Relaxed structures from a DFT study of these cases:
- an O vacancy with added F near the interface of amorphous HfO2 on amorphous SiO2 (model 2)
- an O vacancy near the interface of amorphous HfO2 on amorphous SiO2 (model 2)

They can include metastable forms and reference structures, such as a clean host or a free molecule. Learned potentials proposed many of the starting structures, and made any amorphous part.

A periodic cell (Hf40O149Si35, charge +2), relaxed in r2SCAN:
224
Lattice="11 0 0 0 11 0 0 0 24.807" pbc="T T T"
O 3.175 1.679 0.002
Hf 7.748 1.797 0.255
O 2.451 9.907 0.435
O 7.256 8.097 0.468
O 4.985 9.446 0.467
Hf 1.453 0.755 0.663
O 0.786 7.658 0.668
O 8.756 3.352 1.023
Hf 6.723 4.535 1.11
O 5.407 6.191 1.197
Hf 8.674 9.312 1.212
O 4.622 3.843 1.419
Hf 10.575 4.21 1.42
Hf 4.578 1.866 1.599
Hf 3.445 5.552 1.585
O 8.292 0.246 1.676
O 0.327 2.23 1.656
Hf 5.446 8.082 1.833
O 3.412 7.761 1.923
O 6.591 2.241 2.007
O 1.611 4.5 2.122
Hf 1.595 8.705 2.094
O 0.702 10.678 2.235
O 9.948 8.556 2.435
O 2.801 1.263 2.573
O 7.425 5.197 2.769
O 5.176 0.325 2.903
O 10.303 5.497 2.945
O 6.868 9.27 2.859
Hf 7.142 0.432 3.313
Hf 0.704 1.387 3.527
O 3.331 5.673 3.625
O 1.199 7.277 3.583
O 5.417 7.274 3.933
Hf 10.145 7.335 3.94
Hf 1.317 5.184 3.961
O 2.351 9.63 4.122
Hf 3.659 0.18 4.264
O 0.114 3.201 4.455
Hf 7.322 5.525 4.645
O 7.624 1.877 4.699
O 10.243 0.784 4.818
O 8.297 7.351 4.788
O 7.912 10.219 4.929
O 2.041 1.279 5.029
O 4.497 1.914 5.035
Hf 6.513 8.655 4.993
O 5.628 4.449 5.106
O 10.732 8.9 5.238
Hf 4.312 6.043 5.345
O 4.977 10.004 5.29
O 10.981 5.988 5.418
O 8.4 4.196 5.542
O 2.502 4.545 5.578
Hf 9.554 2.598 5.741
Hf 6.186 2.606 5.936
Hf 1.68 8.942 5.878
Hf 9.498 10.37 6.144
Hf 2.926 2.742 6.155
O 6.333 6.721 6.155
O 3.043 7.451 6.183
O 2.812 10.352 6.862
O 6.055 0.905 7.077
O 8.93 1.09 7.148
O 6.414 8.997 7.061
O 4.516 3.119 7.273
Hf 0.074 5.66 7.279
O 10.261 3.732 7.47
O 0.317 10.134 7.452
Hf 4.859 10.234 7.524
O 4.415 5.696 7.608
O 9.007 8.894 7.579
O 1.817 2.126 7.701
O 0.988 7.531 7.746
O 7.196 3.29 7.754
Hf 7.514 7.416 7.754
O 1.792 5.012 8.127
O 9.38 6.352 8.07
Hf 2.972 6.819 8.293
Hf 1.705 0.161 8.599
Hf 5.476 4.213 8.646
Hf 7.252 1.283 8.761
O 7.053 5.576 8.8
O 3.937 8.596 8.762
Hf 10.573 8.626 8.826
O 3.602 0.489 9.049
Hf 8.773 4.338 8.956
Hf 1.207 3.356 9.216
O 5.993 10.655 9.205
O 7.109 8.082 9.533
O 0.457 1.484 9.704
O 5.702 2.418 9.674
O 8.792 2.47 9.7
O 10.776 4.683 9.82
O 1.6 9.487 9.934
O 10.185 10.023 10.248
O 8.011 0.145 10.37
O 5.13 5.196 10.387
O 2.856 6.706 10.367
O 2.616 3.74 10.511
O 10.634 7.447 10.504
Hf 9.804 0.976 10.849
Hf 4.442 1.185 10.805
O 8.527 5.409 10.84
Hf 3.408 8.666 10.787
Hf 6.535 9.584 10.824
Hf 6.696 6.474 10.921
O 5.237 7.894 11.237
O 4.58 10.237 11.295
Hf 10.328 5.562 11.548
Hf 3.562 5.027 11.65
O 2.758 1.421 11.783
Hf 0.174 9.043 11.825
O 7.857 8.017 11.859
O 9.937 3.417 11.977
O 6 1.227 12.083
O 0.361 0.346 12.222
O 2.119 9.002 12.612
O 8.632 1.326 12.715
O 4.729 3.854 12.778
O 6.352 5.855 12.77
Si 1.65 1.112 12.907
O 0.193 7.112 12.855
O 7.179 10.102 12.892
Si 7.106 0.738 13.079
Si 8.924 2.925 13.124
O 7.46 3.546 13.114
O 2.578 5.943 13.136
O 9.709 9.402 13.088
Si 8.228 8.822 13.197
Si 6.102 4.418 13.439
O 0.252 4.892 13.647
O 1.201 2.464 13.683
Si 1.185 6.256 13.848
O 2.334 0.174 14.037
Si 2.318 9.581 14.169
O 9.714 2.982 14.536
Si 0.262 3.47 14.508
O 6.875 1.067 14.616
O 7.874 8.078 14.553
O 3.676 8.933 14.708
O 6.032 4.464 15.047
O 1.064 9.232 15.143
O 1.275 6.73 15.386
O 8.307 5.723 15.668
O 5.908 9.868 15.715
Si 6.055 0.457 15.868
Si 8.457 7.339 15.875
O 4.568 1.097 15.958
O 0.804 3.876 15.953
O 9.978 7.798 16.007
Si 4.615 8.938 16.022
Si 0.56 8.02 16.115
Si 7.116 4.737 16.218
O 5.125 7.448 16.319
O 7.68 3.348 16.805
O 2.602 2.41 17.023
O 6.876 0.868 17.191
O 7.588 7.757 17.174
Si 4.059 1.832 17.325
O 3.799 9.486 17.295
Si 1.364 3.365 17.386
O 6.371 5.463 17.451
Si 6.153 7.047 17.515
O 5.24 2.868 17.735
O 0.89 8.254 17.674
Si 6.802 2.389 17.772
O 0.113 2.648 18.142
O 1.937 4.513 18.387
O 3.956 0.79 18.551
Si 3.589 10.239 18.717
O 5.552 7.469 18.914
Si 0.807 9.092 19.085
O 2.058 10.088 19.132
O 10.519 10.071 19.201
O 7.377 2.372 19.251
O 9.572 4.363 19.513
Si 10.563 3.065 19.618
O 4.513 9.641 19.886
Si 2.065 4.417 20.018
O 8.149 10.94 20.15
Si 5.199 8.247 20.268
Si 8.137 1.529 20.386
O 9.719 1.915 20.352
O 0.818 8.14 20.39
Si 9.472 10.041 20.436
O 0.878 3.412 20.507
O 3.505 3.86 20.494
O 7.843 6.252 20.497
O 9.044 8.505 20.507
O 1.851 5.848 20.683
Si 9.063 5.223 20.793
O 6.535 8.535 21.107
O 4.266 7.299 21.17
Si 7.898 7.695 21.25
O 10.304 6.1 21.281
Si 0.734 6.819 21.317
O 5.95 4.143 21.586
O 7.383 1.935 21.756
Si 4.37 3.954 21.856
O 10.101 10.453 21.87
O 8.557 4.25 21.987
Si 7.202 3.446 22.336
O 4.233 2.476 22.58
O 3.91 5.264 22.714
Si 4.325 6.858 22.725
O 8.241 7.548 22.832
O 1.009 7.079 22.884
O 3.927 10.75 23.195
O 5.812 6.892 23.342
Si 10.044 10.87 23.42
O 3.54 8.074 23.508
Si 4.276 1.272 23.634
O 0.449 0.542 23.848
O 8.884 0.949 23.756
O 6.913 3.317 23.935
Si 7.269 7.025 24.009
Si 3.731 9.495 24.27
Si 1.028 6.475 24.394
O 9.707 9.629 24.426
O 5.582 1.233 24.65
O 10.944 5.277 24.654
O 7.757 5.677 24.689
O 2.483 5.853 24.739

A periodic cell (Hf40O149Si35, charge +1, net moment 1 μB), relaxed in r2SCAN:
224
Lattice="11 0 0 0 11 0 0 0 24.807" pbc="T T T"
O 3.118 1.671 0.017
Hf 7.707 1.772 0.302
O 4.951 9.399 0.448
O 7.234 8.055 0.488
O 2.417 9.893 0.454
Hf 1.4 0.734 0.677
O 0.737 7.663 0.704
O 8.707 3.337 1.043
Hf 6.651 4.516 1.097
O 5.333 6.172 1.168
Hf 8.621 9.285 1.269
O 4.551 3.838 1.435
Hf 10.524 4.2 1.463
Hf 4.516 1.859 1.622
O 0.278 2.214 1.649
Hf 3.375 5.544 1.615
O 8.232 0.227 1.713
Hf 5.399 8.049 1.835
O 6.525 2.248 2.018
O 3.368 7.754 1.953
O 1.552 4.49 2.149
Hf 1.547 8.697 2.145
O 0.649 10.66 2.242
O 9.888 8.529 2.493
O 2.74 1.256 2.593
O 7.38 5.24 2.712
O 5.104 0.305 2.901
O 6.818 9.235 2.856
O 10.244 5.487 2.986
Hf 7.064 0.387 3.348
Hf 0.658 1.386 3.539
O 1.144 7.256 3.598
O 3.259 5.67 3.655
O 5.401 7.212 3.927
Hf 1.256 5.172 4.001
Hf 10.095 7.31 4.01
O 2.287 9.636 4.158
Hf 3.609 0.189 4.299
O 0.013 3.195 4.402
Hf 7.192 5.526 4.594
O 7.553 1.798 4.706
O 10.193 0.762 4.794
O 8.236 7.307 4.823
O 7.873 10.161 4.929
O 5.507 4.431 5.042
Hf 6.456 8.619 5.013
O 1.982 1.307 5.053
O 4.46 1.895 5.07
O 10.698 8.884 5.268
O 4.95 9.997 5.27
Hf 4.243 6.018 5.391
O 8.137 4.085 5.475
O 10.949 5.969 5.482
O 2.435 4.532 5.62
Hf 9.449 2.587 5.684
Hf 1.64 8.951 5.938
Hf 6.174 2.666 5.971
Hf 9.457 10.361 6.137
Hf 2.905 2.734 6.202
O 6.251 6.682 6.159
O 3.022 7.473 6.207
O 2.793 10.376 6.879
O 6.032 0.908 7.069
O 8.9 1.083 7.123
O 6.339 8.948 7.058
O 4.515 3.13 7.283
O 10.046 3.781 7.302
Hf 0.049 5.584 7.362
O 8.916 8.912 7.549
O 0.299 10.109 7.473
Hf 4.849 10.252 7.529
O 4.373 5.688 7.648
O 1.805 2.164 7.763
O 7.136 3.275 7.791
Hf 7.455 7.37 7.765
O 0.968 7.524 7.755
O 9.372 6.426 8.088
O 1.802 4.998 8.19
Hf 2.955 6.843 8.324
Hf 1.689 0.154 8.654
Hf 7.266 1.251 8.744
Hf 5.345 4.17 8.794
O 7.01 5.545 8.824
O 3.926 8.604 8.79
Hf 10.479 8.572 8.769
Hf 8.729 4.292 8.944
O 3.593 0.54 9.063
O 6.024 10.614 9.163
Hf 1.456 3.366 9.389
O 7.113 8.087 9.532
O 10.769 4.593 9.64
O 5.806 2.368 9.725
O 8.808 2.433 9.682
O 0.512 1.525 9.752
O 3.385 3.535 10.012
O 1.667 9.538 10.018
O 10.224 10.019 10.19
O 8.024 0.132 10.381
O 2.876 6.687 10.389
O 10.691 7.425 10.448
O 5.178 5.32 10.495
Hf 9.827 0.976 10.841
Hf 4.393 1.32 10.804
O 8.621 5.397 10.81
Hf 3.461 8.669 10.837
Hf 6.527 9.616 10.828
Hf 6.794 6.492 10.954
O 5.295 7.956 11.291
O 4.537 10.322 11.252
Hf 10.501 5.477 11.455
Hf 3.509 4.964 11.581
O 2.676 1.69 11.793
O 7.908 8.082 11.828
Hf 0.224 9.007 11.754
O 9.989 3.38 11.955
O 5.949 1.236 12.115
O 0.379 0.372 12.217
O 2.138 8.971 12.626
O 8.636 1.34 12.704
O 4.759 3.938 12.765
O 6.511 5.906 12.825
O 0.276 7.069 12.775
Si 1.633 1.169 12.915
O 7.209 10.136 12.903
O 7.457 3.535 13.04
Si 7.1 0.772 13.071
Si 8.931 2.945 13.087
O 9.778 9.402 13.054
O 2.667 5.917 13.155
Si 8.282 8.866 13.174
Si 6.149 4.465 13.416
O 0.3 4.889 13.679
O 1.144 2.41 13.838
Si 1.253 6.246 13.812
O 2.415 0.188 13.944
Si 2.341 9.604 14.149
O 9.661 3.056 14.529
O 7.922 8.121 14.534
O 6.882 1.103 14.615
Si 0.225 3.498 14.563
O 3.697 8.962 14.702
O 6.09 4.448 15.032
O 1.103 9.298 15.165
O 1.314 6.781 15.34
O 8.339 5.749 15.668
O 5.917 9.903 15.724
Si 6.062 0.493 15.861
Si 8.488 7.368 15.851
O 4.572 1.131 15.969
O 0.724 3.903 16.03
O 10.011 7.823 15.996
Si 4.626 8.967 16.016
Si 0.593 8.051 16.092
Si 7.151 4.756 16.208
O 5.14 7.479 16.311
O 7.704 3.379 16.839
O 2.614 2.477 17.028
O 6.883 0.896 17.189
O 7.61 7.785 17.151
Si 4.059 1.863 17.334
O 3.8 9.506 17.29
Si 1.344 3.376 17.427
O 6.387 5.49 17.427
Si 6.176 7.074 17.495
O 0.905 8.259 17.667
Si 6.814 2.41 17.783
O 5.248 2.882 17.763
O 0.136 2.603 18.2
O 1.892 4.524 18.446
O 3.917 0.809 18.549
Si 3.589 10.248 18.715
O 5.574 7.483 18.9
Si 0.812 9.069 19.093
O 2.07 10.057 19.163
O 10.528 10.054 19.23
O 7.39 2.365 19.262
O 9.567 4.327 19.537
Si 10.561 3.031 19.661
O 4.539 9.66 19.87
Si 2.04 4.408 20.073
O 8.143 10.914 20.137
Si 5.204 8.253 20.254
Si 8.129 1.502 20.395
O 9.714 1.881 20.391
O 0.805 8.103 20.39
Si 9.459 10.01 20.447
O 3.488 3.852 20.521
O 7.822 6.22 20.513
O 9.032 8.47 20.493
O 0.862 3.393 20.565
Si 9.041 5.189 20.81
O 1.835 5.827 20.767
O 4.253 7.312 21.148
O 6.535 8.526 21.104
O 10.276 6.076 21.293
Si 7.888 7.67 21.254
Si 0.699 6.808 21.353
O 5.934 4.117 21.604
O 7.356 1.898 21.757
Si 4.353 3.949 21.884
O 10.042 10.405 21.903
O 8.537 4.208 21.998
Si 7.18 3.405 22.351
O 4.198 2.477 22.613
O 3.905 5.277 22.723
Si 4.296 6.877 22.71
O 8.225 7.534 22.837
O 0.93 7.089 22.921
O 3.876 10.744 23.207
O 5.778 6.953 23.326
O 3.475 8.073 23.484
Si 9.984 10.836 23.454
Si 4.228 1.262 23.661
O 8.83 0.923 23.781
O 0.396 0.505 23.861
O 6.876 3.265 23.942
Si 7.233 7.018 24.005
Si 3.681 9.48 24.275
Si 0.965 6.478 24.433
O 9.645 9.606 24.469
O 7.67 5.631 24.635
O 5.525 1.211 24.679
O 10.877 5.284 24.699
O 2.42 5.847 24.758

A periodic cell (Hf40O149Si35, charge -1, net moment 1 μB), relaxed in r2SCAN:
224
Lattice="11 0 0 0 11 0 0 0 24.807" pbc="T T T"
Hf 7.685 1.766 0.417
O 4.958 9.346 0.436
O 7.258 8.012 0.503
O 2.421 9.905 0.464
Hf 1.367 0.734 0.68
O 0.716 7.713 0.696
O 8.75 3.302 1.032
Hf 6.523 4.525 1.005
O 5.255 6.198 1.097
O 4.391 3.908 1.287
Hf 8.561 9.29 1.375
Hf 10.507 4.212 1.47
Hf 4.46 1.935 1.557
O 0.272 2.215 1.644
Hf 3.29 5.59 1.608
O 8.059 0.226 1.841
O 6.4 2.528 1.877
Hf 5.39 8.016 1.861
O 3.353 7.774 1.974
O 1.521 4.5 2.14
Hf 1.525 8.708 2.172
O 0.658 10.669 2.267
O 9.925 8.571 2.529
O 2.719 1.301 2.574
O 7.326 5.263 2.572
O 5.086 0.373 2.749
O 6.873 9.11 2.853
O 10.223 5.466 3.007
O 1.155 7.219 3.546
Hf 6.92 0.148 3.58
Hf 0.664 1.4 3.551
O 3.24 5.632 3.664
O 5.409 7.114 3.937
Hf 1.253 5.137 4.029
Hf 10.121 7.297 4.021
Hf 3.656 0.196 4.225
O 2.351 9.608 4.161
O 0.02 3.198 4.401
Hf 7.152 5.46 4.47
O 8.245 7.17 4.641
O 7.516 1.672 4.718
O 10.216 0.76 4.813
O 1.998 1.283 5.035
O 5.466 4.357 4.962
O 7.972 10.004 4.982
O 5.259 10.164 4.972
O 4.468 1.858 5.073
Hf 6.543 8.462 5.104
O 10.74 8.854 5.312
O 8.07 3.981 5.358
Hf 4.261 5.968 5.403
O 10.998 5.985 5.5
O 2.425 4.487 5.645
Hf 9.441 2.571 5.682
Hf 6.19 2.672 5.953
Hf 1.696 8.957 5.964
O 6.306 6.541 6.128
Hf 2.913 2.689 6.224
O 3.053 7.469 6.203
Hf 9.513 10.345 6.176
O 2.878 10.395 6.828
O 6.071 0.908 7.074
O 8.933 1.091 7.129
O 6.053 8.833 7.093
O 10 3.833 7.23
O 4.543 3.129 7.265
Hf 0.075 5.587 7.397
O 0.362 10.112 7.495
O 4.387 5.694 7.641
Hf 4.857 10.324 7.579
Hf 7.457 7.403 7.708
O 8.882 9.037 7.653
O 1.829 2.154 7.791
O 7.162 3.269 7.767
O 1.012 7.545 7.767
O 9.428 6.537 8.066
O 1.836 5.026 8.237
Hf 2.986 6.865 8.342
Hf 1.704 0.209 8.685
Hf 7.307 1.26 8.741
Hf 5.354 4.172 8.798
O 7.027 5.548 8.809
Hf 10.48 8.561 8.77
O 3.877 8.652 8.831
Hf 8.73 4.304 8.95
O 3.618 0.556 9.086
O 6.058 10.629 9.169
Hf 1.482 3.442 9.5
O 10.743 4.609 9.55
O 7.103 8.1 9.53
O 5.872 2.377 9.736
O 8.84 2.438 9.678
O 0.539 1.55 9.788
O 3.479 3.493 9.986
O 1.685 9.61 10.098
O 10.235 10.024 10.201
O 8.04 0.155 10.407
O 2.896 6.742 10.414
O 10.738 7.433 10.448
O 5.166 5.356 10.46
Hf 4.42 1.385 10.819
O 8.652 5.381 10.781
Hf 6.551 9.606 10.821
Hf 9.848 0.988 10.852
Hf 6.822 6.483 10.903
Hf 3.489 8.714 10.857
O 5.317 7.981 11.314
O 4.576 10.366 11.257
Hf 10.617 5.444 11.442
Hf 3.44 5.006 11.555
Hf 0.25 9.006 11.738
O 2.693 1.684 11.821
O 7.936 8.08 11.822
O 10.005 3.388 11.967
O 5.954 1.278 12.16
O 0.374 0.404 12.253
O 8.651 1.355 12.723
O 4.744 3.928 12.715
O 2.142 8.991 12.658
O 6.518 5.904 12.792
O 0.327 7.065 12.771
Si 1.639 1.19 12.934
O 7.235 10.143 12.905
Si 7.119 0.778 13.073
Si 8.936 2.966 13.087
O 7.455 3.538 13.057
O 9.808 9.392 13.068
O 2.727 5.938 13.215
Si 8.307 8.867 13.159
Si 6.122 4.468 13.363
O 0.325 4.905 13.716
Si 1.292 6.253 13.819
O 1.16 2.419 13.883
O 2.404 0.209 13.985
Si 2.325 9.625 14.166
O 9.666 3.079 14.537
O 7.929 8.14 14.533
O 6.907 1.082 14.632
Si 0.231 3.513 14.576
O 3.685 8.984 14.72
O 6.056 4.461 14.994
O 1.094 9.316 15.195
O 1.319 6.795 15.357
O 8.32 5.751 15.649
Si 8.478 7.368 15.838
O 5.914 9.898 15.753
Si 6.074 0.489 15.866
O 4.586 1.136 15.984
O 10.002 7.811 16.021
Si 4.615 8.97 16.021
O 0.712 3.905 16.062
Si 0.585 8.056 16.098
Si 7.122 4.754 16.16
O 5.119 7.477 16.308
O 7.684 3.379 16.796
O 2.637 2.505 17.047
O 7.593 7.772 17.144
O 6.89 0.892 17.2
Si 4.071 1.866 17.346
O 3.789 9.502 17.3
Si 1.352 3.384 17.445
O 6.367 5.476 17.398
Si 6.16 7.059 17.481
O 0.89 8.273 17.678
Si 6.831 2.414 17.772
O 5.262 2.875 17.792
O 0.167 2.58 18.226
O 1.88 4.536 18.474
O 3.908 0.807 18.556
Si 3.589 10.245 18.723
O 5.549 7.453 18.889
Si 0.808 9.072 19.106
O 7.449 2.379 19.235
O 2.075 10.051 19.186
O 10.541 10.071 19.273
O 9.588 4.307 19.54
Si 10.58 3.013 19.682
O 4.553 9.653 19.861
Si 2.043 4.414 20.101
O 8.144 10.909 20.103
Si 5.2 8.235 20.244
Si 8.143 1.493 20.382
O 9.733 1.86 20.404
O 0.799 8.088 20.386
O 3.503 3.877 20.528
O 7.822 6.194 20.515
O 9.028 8.452 20.456
Si 9.443 9.999 20.467
O 0.878 3.382 20.59
Si 9.039 5.16 20.814
O 1.827 5.822 20.814
O 4.239 7.311 21.143
O 6.545 8.511 21.063
Si 7.894 7.655 21.242
O 10.268 6.061 21.285
Si 0.679 6.81 21.368
O 5.951 4.094 21.61
O 7.35 1.872 21.726
Si 4.371 3.944 21.897
O 9.957 10.375 21.949
O 8.549 4.162 21.986
Si 7.191 3.364 22.366
O 4.187 2.459 22.584
O 3.944 5.279 22.739
Si 4.294 6.892 22.717
O 8.234 7.555 22.821
O 0.866 7.135 22.924
O 3.859 10.718 23.193
O 5.782 7.04 23.288
O 3.442 8.069 23.476
Si 9.896 10.832 23.506
Si 4.193 1.242 23.644
O 8.755 0.929 23.809
O 0.329 0.481 23.881
O 6.869 3.21 23.937
Si 7.235 7.03 23.991
Si 3.675 9.467 24.289
Si 0.907 6.517 24.44
O 7.604 5.587 24.51
O 9.555 9.627 24.539
O 5.467 1.194 24.67
O 10.81 5.336 24.709
O 2.357 5.87 24.724
O 3.051 1.674 24.762

A periodic cell (Hf40O149Si35), relaxed in r2SCAN:
224
Lattice="11 0 0 0 11 0 0 0 24.807" pbc="T T T"
O 3.092 1.661 0.036
O 2.45 5.78 0.058
Hf 7.712 1.741 0.337
O 4.94 9.336 0.433
O 7.243 8.001 0.485
O 2.422 9.86 0.49
Hf 1.382 0.689 0.671
O 0.772 7.645 0.673
O 8.708 3.302 1.045
Hf 6.59 4.486 1.068
O 5.283 6.124 1.178
Hf 8.626 9.228 1.312
O 4.509 3.813 1.522
Hf 10.524 4.153 1.521
O 0.28 2.165 1.613
O 8.232 0.186 1.722
Hf 4.487 1.827 1.656
Hf 3.318 5.505 1.786
Hf 5.38 7.998 1.825
O 6.506 2.212 2.026
O 3.361 7.683 2.039
O 1.528 4.447 2.234
Hf 1.51 8.652 2.173
O 0.627 10.621 2.232
O 9.967 8.501 2.48
O 2.721 1.2 2.611
O 7.38 5.202 2.644
O 6.835 9.18 2.806
O 5.078 0.26 2.895
O 10.201 5.455 3.025
Hf 7.039 0.34 3.347
Hf 0.649 1.331 3.522
O 1.173 7.156 3.552
O 3.198 5.44 3.931
O 5.4 7.181 3.918
Hf 1.137 5.077 4.126
Hf 10.159 7.296 4.054
O 2.291 9.614 4.17
Hf 3.606 0.175 4.342
O 10.894 3.13 4.268
Hf 7.264 5.444 4.537
O 7.522 1.718 4.704
O 8.255 7.269 4.696
O 10.229 0.687 4.81
O 7.967 10.098 4.847
Hf 6.569 8.555 4.93
O 4.422 1.91 5.04
O 5.55 4.433 4.996
O 1.944 1.328 5.051
O 5.058 9.958 5.179
O 10.785 8.859 5.263
O 8.124 3.991 5.446
O 10.884 5.996 5.53
Hf 4.381 6.089 5.465
Hf 9.43 2.487 5.654
Hf 6.149 2.662 5.946
O 1.846 4.394 5.967
Hf 1.717 8.965 5.996
O 6.39 6.619 6.115
Hf 9.497 10.279 6.143
O 3.135 7.523 6.221
Hf 2.832 2.708 6.263
O 2.931 10.466 6.804
O 6.516 8.88 6.945
O 5.977 0.887 7.037
O 8.88 0.967 7.112
O 4.513 3.184 7.21
O 10.092 3.636 7.186
Hf 0.283 5.316 7.393
O 0.388 10.095 7.425
Hf 4.988 10.113 7.37
O 4.44 5.703 7.597
O 9.046 8.822 7.57
Hf 7.614 7.252 7.706
O 1.087 7.436 7.724
O 7.122 3.173 7.769
O 1.928 2.108 7.859
O 9.468 6.258 7.956
Hf 3.025 6.82 8.417
O 1.99 5.027 8.545
Hf 1.636 0.271 8.63
Hf 7.264 1.177 8.705
O 7.092 5.472 8.731
O 4.008 8.679 8.67
Hf 5.319 4.071 8.82
Hf 10.653 8.512 8.774
Hf 8.811 4.228 8.87
O 6.083 10.464 9.033
O 10.79 4.503 9.472
O 7.093 7.973 9.476
O 3.369 0.269 9.585
O 8.818 2.346 9.639
O 0.495 1.524 9.789
O 5.859 2.237 9.754
O 3.635 3.32 9.912
Hf 1.638 3.404 9.89
O 1.485 9.411 9.867
O 10.143 9.986 10.194
O 5.253 5.425 10.358
O 10.701 7.376 10.433
O 7.924 0.129 10.453
O 2.927 7.038 10.456
Hf 3.448 9.141 10.58
O 8.691 5.323 10.711
Hf 9.803 0.936 10.828
Hf 7.017 6.408 10.786
Hf 6.561 9.581 10.781
Hf 4.371 1.546 10.975
Hf 10.746 5.394 11.413
O 5.108 7.98 11.355
O 4.804 10.469 11.366
Hf 0.22 8.96 11.727
O 2.44 1.976 11.76
O 7.838 8.095 11.811
O 10.054 3.418 11.926
Hf 4.158 6.143 11.944
O 0.318 0.385 12.227
O 5.832 1.518 12.398
O 2.153 9.143 12.511
O 8.566 1.486 12.682
O 4.669 4.216 12.745
O 6.244 6.089 12.729
O 7.472 3.805 12.83
O 0.372 7.073 12.759
Si 1.521 1.265 12.904
O 7.214 10.212 12.877
Si 8.899 3.097 12.992
O 9.761 9.35 13.034
Si 7.07 0.847 13.105
Si 8.24 8.901 13.148
Si 6.111 4.566 13.344
O 2.84 6.353 13.445
O 0.549 4.883 13.656
O 2.46 0.305 13.831
Si 1.315 6.34 13.88
O 0.937 2.314 13.983
Si 2.363 9.717 14.049
O 9.559 3.337 14.463
O 7.853 8.152 14.508
Si 0.172 3.576 14.576
O 3.725 9.107 14.636
O 7.01 1.083 14.691
O 6.23 4.52 14.954
O 1.144 9.356 15.089
O 1.125 6.821 15.42
O 8.413 5.863 15.733
O 5.92 9.944 15.798
Si 6.109 0.532 15.9
Si 8.459 7.499 15.863
O 4.621 1.192 15.957
O 9.932 8.104 16.021
Si 4.587 9.046 15.99
O 0.63 3.932 16.074
Si 0.54 8.189 16.079
Si 7.22 4.83 16.186
O 5.061 7.538 16.274
O 7.71 3.45 16.867
O 2.612 2.51 16.963
O 7.526 7.874 17.139
O 6.889 0.958 17.246
Si 4.059 1.909 17.309
O 6.357 5.546 17.35
O 3.724 9.563 17.254
Si 1.326 3.369 17.416
Si 6.105 7.121 17.448
O 0.885 8.372 17.655
Si 6.809 2.483 17.806
O 5.236 2.933 17.775
O 0.157 2.561 18.22
O 1.895 4.494 18.447
O 3.883 0.851 18.521
Si 3.566 10.286 18.697
O 5.483 7.456 18.867
Si 0.804 9.101 19.122
O 2.073 10.078 19.22
O 7.391 2.429 19.288
O 10.523 10.085 19.266
O 9.598 4.313 19.546
Si 10.576 3.006 19.675
O 4.558 9.686 19.813
Si 2.044 4.386 20.07
O 8.116 10.93 20.115
Si 5.164 8.255 20.22
Si 8.116 1.515 20.395
O 9.707 1.871 20.402
O 0.792 8.099 20.402
O 8.996 8.466 20.447
Si 9.418 10.01 20.447
O 3.493 3.842 20.532
O 7.823 6.192 20.482
O 0.876 3.367 20.58
O 1.823 5.819 20.722
Si 9.044 5.172 20.811
O 6.513 8.495 21.047
O 4.201 7.353 21.142
Si 7.867 7.648 21.216
O 10.264 6.08 21.298
Si 0.703 6.786 21.357
O 5.922 4.117 21.644
O 7.343 1.888 21.76
Si 4.339 3.947 21.908
O 9.975 10.37 21.916
O 8.528 4.191 21.994
Si 7.174 3.389 22.372
O 4.175 2.477 22.64
O 3.875 5.293 22.712
Si 4.258 6.894 22.702
O 8.192 7.516 22.801
O 0.98 6.974 22.93
O 3.847 10.735 23.225
O 5.739 6.999 23.309
O 3.417 8.063 23.485
Si 9.951 10.799 23.47
Si 4.204 1.254 23.688
O 0.391 0.424 23.847
O 8.829 0.915 23.79
O 6.862 3.215 23.954
Si 7.203 7.005 23.979
Si 3.658 9.459 24.285
Si 1.006 6.409 24.47
O 9.595 9.573 24.478
O 7.584 5.582 24.559
O 5.496 1.188 24.701
O 10.899 5.237 24.752
